DFT results

β-SnS was studied in HSE06 hybrid DFT, where its longest distance from Sn to its first shell of neighbours equals 2.903 Å.

monoclinic SnSbSe<sub>2</sub> (P2<sub>1</sub>/m) (ε<sub>biax</sub> = -0.5% in the (001) plane) was studied in r2SCAN meta-GGA, where its longest distance from Sn to its first shell of neighbours equals 3.315 Å and its strain normal to the (001) plane equals 0.383 %.

Within r2SCAN meta-GGA, orthorhombic V<sub>2</sub>MoSn (Ama2) is found to have a longest distance from Sn to its first shell of neighbours of 2.844 Å.

Within r2SCAN+D3(BJ), monoclinic Hf<sub>2</sub>Ti<sub>2</sub>SnS<sub>10</sub> (C2/m) (external pressure of 2 GPa) is found to have a longest distance from Sn to its first shell of neighbours of 2.573 Å and a change in volume of -4.926 %.